First-principles data

According to DFT-LDA, substitutional cobalt on the nickel site (CoNi) in NiZnAs [F-43m, #216] (1 out of 8) (remark: doubtful: it includes the strain energy of another functional's geometry) has a substitution energy of 0.42 eV. According to GGA-PBEsol, a neutral germanium antisite on the cobalt site (GeCo) (next to 2 As and 2 Ge) in La2Co4Ge3As [P4mm, #99] (30-atom supercell, elemental reference states) has a formation energy of 1.39 eV.